Simulation summary

Co₃SnGe₂ (cobalt tin germanide) (P6/mmm) | PBEsol + spin-orbit coupling | plasma frequency along the a axis: 2.5 eV | plasma frequency ω_p along c: 7.9 eV
SrPtIrO₆ (strontium platinum iridium oxide) (P312) | HSE06 | clamped-ion dielectric permittivity ε(∞): 7.00 | refractive index: 2.65 | optical anisotropy Δn: 0.993 | sub-bandgap reflectance: 0.204 | electronic contribution to the polarizability: 20.2 Å³ per formula unit